Tl3SI (P4/nmm); HSE06; calculated bandgap energy: 1.29 eV
c-BN; HSE06; calculated bandgap energy: 5.79 eV; vs measured: band gap 6.0 eV (cubic)
In2Se2S (R-3m); DD-RSH-CAM with spin-orbit coupling; calculated bandgap energy: 0.99 eV
α-VO(SO4); r²SCAN; calculated bandgap energy: 1.72 eV
RbFe2O2(PO4) (I-42d); r²SCAN; calculated bandgap energy: 2.67 eV
W4Co11Al5 (I4/m); r²SCAN; calculated bandgap energy: 0.00 eV
zinc-blende CdTe (F-43m); DD-RSH-CAM with spin-orbit coupling; calculated bandgap energy: 1.74 eV; vs measured: band gap 1.44 eV (298 K)
CrF2 (P42/mnm); r2SCAN+U; calculated bandgap energy: 1.84 eV
beta-Mg3As2; r²SCAN; calculated bandgap energy: 1.40 eV; vs measured: Mg3As2 (cubic, Ia-3): band gap 2.6 eV
LiCoGaH5 (P4/nmm); r²SCAN; calculated bandgap energy: 0.12 eV
Mn2Fe2NiZn (P4/nmm); r²SCAN; calculated bandgap energy: 0.00 eV
BiCdO2F (P21/m); r²SCAN; calculated bandgap energy: 3.17 eV
calcite-type AlBO3 (R-3c); HSE06; calculated bandgap energy: 7.95 eV
Li3GeBO5 (P21); PBE; calculated bandgap energy: 4.32 eV
stannite-type Cu2ZnSiSe4; HSE06+D3; calculated bandgap energy: 1.76 eV; vs measured: Cu2ZnSiSe4 (wurtz-stannite, Pmn21): band gap 2.2 eV (indirect, E parallel to c, extrapolated to 0 K)
(C4H6O2)(Br2) (P21/c); r2SCAN+D4; calculated bandgap energy: 1.66 eV
Sr2IrTaO6 (I4/m); HSE06; calculated bandgap energy: 3.01 eV
Na4NiPdP4 (C2/m); HSE06; calculated bandgap energy: 0.97 eV
ScVCrSn (F-43m); r2SCAN+rVV10; calculated bandgap energy: 0.75 eV
AlPO4 (I-4); DD-r2SCANH; calculated bandgap energy: 10.86 eV; vs measured: AlPO4 (phase not stated): optical gap 8.1 eV
cubic perovskite AgNiF3; HSE06; calculated bandgap energy: 3.65 eV
Na2YO(PO4) (P4/nmm); HSE06; calculated bandgap energy: 5.61 eV
Ga2BiSb (I-42d); PBE; calculated bandgap energy: 0.00 eV
CuCdF4 (I4/mcm); PBE; calculated bandgap energy: 1.40 eV